{"formula": "Na2S·5H2O", "sg": "Cmcm", "case": "holes in the valence band", "xc": "r2SCAN with spin–orbit coupling", "remark": "The holes are so heavy that they may hop rather than move in bands, which the calculation assumes", "highest power factor over relaxation time (600 K) [×10¹⁰ W/(m K² s)]": 17, "highest power factor over relaxation time (900 K) [×10¹⁰ W/(m K² s)]": 15}